{"compound": "orthorhombic Sm(OH)₂Cl", "space_group": "Pnma, #62", "method": "r2SCAN meta-GGA", "mh* along c [m_0]": 0.99, "hole effective mass along b [m_0]": 3.2, "effective mass of holes in the a direction [m_0]": 3.7}
{"compound": "C9H10BrNO4S", "space_group": "P-1", "method": "r2SCAN+rVV10", "hole mass along an axis tilted 5° from [011̄] [m_0]": 1.1, "hole mass along an axis tilted 28° from [11̄0] [m_0]": 6.7}